Task: estimate the MACE-MPA-0 (machine-learned potential) result for tetragonal Hf3Nb2Se10 in I4/mmm (remark: without LO-TO splitting).
Answer: highest optical phonon frequency at Γ 169 1/cm